Calculated properties

When BaAuGa$_{3}$ in I4mm is calculated with PBEsol, the basal-plane ρλ is 11.52 10⁻¹⁶ Ω m², the ρ$_{0λ}$ along c is 21.11 10⁻¹⁶ Ω m², the ν (Hill average) is 0.288, the longitudinal wave velocity of the polycrystalline aggregate is 3.618 km s⁻¹, the speed of sound (shear waves, polycrystal) is 1.975 km s⁻¹ and the θ$_{D}$^el is 234.1 K.
We ran PBEsol on SrIrZn$_{2}$ in R3m and found that its bulk modulus K is 68 GPa.
We ran PBEsol on ordered Cd$_{0.5}$Mg$_{0.5}$S$_{0.5}$Te$_{0.5}$ in Pmm2 (-0.75% isotropic strain within the (100) plane) and found that its wavenumber of the lowest-lying optical phonon at the Brillouin zone centre (negative if imaginary) is 49.47 cm-1.
We ran r2SCAN+D3(BJ)-ATM on half-Heusler TiPtGe in F$\bar{4}$3m and found that its calculated minimum direct band gap is 2.000 eV.
When V$_{2}$Al$_{3}$ in P$\bar{1}$ is calculated with HSE06, the near-Fermi-level density of states (DOS, window half-width ≈ 0.4 eV) is 0.242 states/eV per atom.
We ran PBEsol on Ag$_{2}$SnTe$_{3}$ in Cmc2$_{1}$ (remark: doubtful: differences from other cells or methods may come from unequal k-meshes, smearings or other settings) and found that its κ$_{l}$,avg (300 K) is 1.054 W/(m·K) and its mean κ$_{lat}$ of the monoisotopic crystal at room temperature is 1.057 W/(m·K).
We ran TM on CrCo$_{2}$Zn in Fm$\bar{3}$m and found that its calculated energy band gap is 0.00 eV.
We ran PBEsol on InFeF$_{6}$ in P$\bar{1}$ (-1% [11$\bar{2}$0] uniaxial strain) and found that its atomic volume is 14.1 Å³ per atom.